DFT results

At the r²SCAN+rVV10 level, melt-quenched amorphous Ge$_{45}$Te$_{39}$Se$_{16}$ (remark: a learned potential made the glass) shows a specific heat capacity in the harmonic approximation at 500 K of 0.259 J/(g K) and a specific heat capacity in the harmonic approximation at 600 K of 0.260 J/(g K).
At the r²SCAN+rVV10 level, melt-quenched amorphous SnO$_{2}$-Al$_{2}$O$_{3}$-WO$_{3}$ (molar ratio 66.3:12.4:21.3) (remark: a learned potential made the glass) shows a specific heat capacity in the harmonic approximation at 100 K of 0.155 J/(g K), a specific heat capacity in the harmonic approximation at 150 K of 0.235 J/(g K), a specific heat capacity in the harmonic approximation at 200 K of 0.298 J/(g K), a specific heat capacity in the harmonic approximation at 250 K of 0.347 J/(g K), a specific heat capacity in the harmonic approximation at room temperature of 0.384 J/(g K) and a specific heat capacity in the harmonic approximation at 400 K of 0.434 J/(g K).
According to r²SCAN+rVV10, melt-quenched amorphous SiO$_{2}$-B$_{2}$O$_{3}$ (molar ratio 84.4:15.6) (remark: a learned potential made the glass; the cells have voids) has a specific heat capacity in the harmonic approximation at 500 K of 1.02 J/(g K) and a specific heat capacity in the harmonic approximation at 600 K of 1.09 J/(g K).
At the r²SCAN+rVV10 level, amorphous Y49Zr30Hf21 oxide (remark: a learned potential made the glass) shows a specific heat capacity in the harmonic approximation at 500 K of 0.457 J/(g K) and a specific heat capacity in the harmonic approximation at 600 K of 0.470 J/(g K).
According to r²SCAN+rVV10, melt-quenched amorphous SnO$_{2}$-WO$_{3}$-Ga$_{2}$O$_{3}$ (molar ratio 82.3:13.5:4.2) (remark: a learned potential made the glass) has a specific heat capacity in the harmonic approximation at 500 K of 0.435 J/(g K) and a specific heat capacity in the harmonic approximation at 600 K of 0.451 J/(g K).
At the r²SCAN+rVV10 level, amorphous Si18Te82 (remark: a learned potential made the glass) shows a specific heat capacity in the harmonic approximation at 100 K of 0.170 J/(g K), a specific heat capacity in the harmonic approximation at 150 K of 0.193 J/(g K), a specific heat capacity in the harmonic approximation at 200 K of 0.205 J/(g K), a specific heat capacity in the harmonic approximation at 250 K of 0.212 J/(g K), a specific heat capacity in the harmonic approximation at room temperature of 0.216 J/(g K) and a specific heat capacity in the harmonic approximation at 400 K of 0.221 J/(g K).
According to r²SCAN+rVV10, melt-quenched amorphous Nb$_{2}$O$_{5}$-La$_{2}$O$_{3}$ (molar ratio 92:8) (remark: a learned potential made the glass) has a specific heat capacity in the harmonic approximation at 100 K of 0.199 J/(g K), a specific heat capacity in the harmonic approximation at 150 K of 0.297 J/(g K), a specific heat capacity in the harmonic approximation at 200 K of 0.372 J/(g K), a specific heat capacity in the harmonic approximation at 250 K of 0.428 J/(g K), a specific heat capacity in the harmonic approximation at room temperature of 0.470 J/(g K) and a specific heat capacity in the harmonic approximation at 400 K of 0.525 J/(g K).
At the r²SCAN+rVV10 level, melt-quenched amorphous La$_{2}$O$_{3}$-Al$_{2}$O$_{3}$-HfO$_{2}$ (molar ratio 26.5:25:48.5) (remark: a learned potential made the glass) shows a specific heat capacity in the harmonic approximation at 100 K of 0.152 J/(g K), a specific heat capacity in the harmonic approximation at 150 K of 0.224 J/(g K), a specific heat capacity in the harmonic approximation at 200 K of 0.281 J/(g K), a specific heat capacity in the harmonic approximation at 250 K of 0.323 J/(g K), a specific heat capacity in the harmonic approximation at room temperature of 0.354 J/(g K) and a specific heat capacity in the harmonic approximation at 400 K of 0.395 J/(g K).